tetragonal K4ZrTe4 (#137) by r²SCAN+rVV10 shifted to the HSE06 gap -> n∞ 2.13, high-frequency dielectric constant ε∞ 4.56, index of refraction n for 589 nm light 2.32, birefringence in the long-wavelength limit 0.013, Δn at 589 nm 0.019, constringence 6.8
triclinic PdC6N4H8Cl2 (#2) by r²SCAN+rVV10 shifted to the HSE06 gap -> n∞ 1.81, high-frequency dielectric constant ε∞ 3.28, index of refraction n for 589 nm light 1.85, birefringence in the long-wavelength limit 0.370, Δn at 589 nm 0.404, constringence 30
Ag2GaCrO4 (P-3m1) by r²SCAN+U shifted to the HSE06 gap -> n∞ 2.35, high-frequency dielectric constant ε∞ 5.53, index of refraction n for 589 nm light 2.48, birefringence in the long-wavelength limit 0.083, Δn at 589 nm 0.090, threshold energy for direct absorption of 1 per micrometer 3.02 eV
orthorhombic Tb2GeTaN5 (#36) by r²SCAN shifted to the HSE06 gap -> n∞ 2.85, high-frequency dielectric constant ε∞ 8.09, index of refraction n for 589 nm light 3.07, birefringence in the long-wavelength limit 0.272, Δn at 589 nm 0.237, threshold energy for direct absorption of 1 per micrometer 1.58 eV
V3O3(PO4)2 (P21/c) by r²SCAN+U shifted to the HSE06 gap -> n∞ 2.00, high-frequency dielectric constant ε∞ 4.02, index of refraction n for 589 nm light 2.11, birefringence in the long-wavelength limit 0.187, Δn at 589 nm 0.236, threshold energy for direct absorption of 1 per micrometer 2.49 eV
tetragonal K2ZnCl2F2 (#139) by r²SCAN shifted to the HSE06 gap -> n∞ 1.60, high-frequency dielectric constant ε∞ 2.56, index of refraction n for 589 nm light 1.61, birefringence in the long-wavelength limit 0.055, Δn at 589 nm 0.060, constringence 57
monoclinic Ag3PS3 (#15) by r²SCAN shifted to the HSE06 gap -> n∞ 2.57, high-frequency dielectric constant ε∞ 6.62, index of refraction n for 589 nm light 2.77, birefringence in the long-wavelength limit 0.034, Δn at 589 nm 0.058, threshold energy for direct absorption of 1 per micrometer 2.86 eV
MnTiO3-II by r²SCAN+U shifted to the HSE06 gap -> n∞ 2.27, high-frequency dielectric constant ε∞ 5.16, index of refraction n for 589 nm light 2.39, birefringence in the long-wavelength limit 0.132, Δn at 589 nm 0.154, constringence 13 [observed: MnTiO3 (pyrophanite): refractive index 2.48 (at 589 nm, single listed index); MnTiO3 (pyrophanite, R-3): size of the birefringence 0.27 (at 589 nm)]
triclinic BaAu2Te2S6 (#2) by r²SCAN+rVV10 shifted to the HSE06 gap -> n∞ 2.60, high-frequency dielectric constant ε∞ 6.78, index of refraction n for 589 nm light 2.93, birefringence in the long-wavelength limit 0.292, Δn at 589 nm 0.528, threshold energy for direct absorption of 1 per micrometer 2.73 eV
orthorhombic Rb2LiGaAs2 (#72) by r²SCAN+rVV10 shifted to the HSE06 gap -> n∞ 2.67, high-frequency dielectric constant ε∞ 7.12, index of refraction n for 589 nm light 3.22, birefringence in the long-wavelength limit 0.200, Δn at 589 nm 0.347, threshold energy for direct absorption of 1 per micrometer 1.99 eV
monoclinic C7H6ClN5Zn (#9) by r²SCAN+rVV10 shifted to the HSE06 gap -> n∞ 1.73, high-frequency dielectric constant ε∞ 2.99, index of refraction n for 589 nm light 1.76, birefringence in the long-wavelength limit 0.164, Δn at 589 nm 0.183, constringence 30
tetragonal Y2O2(SeO4) (#142) by r²SCAN shifted to the HSE06 gap -> n∞ 1.90, high-frequency dielectric constant ε∞ 3.62, index of refraction n for 589 nm light 1.93, birefringence in the long-wavelength limit 0.032, Δn at 589 nm 0.036, constringence 45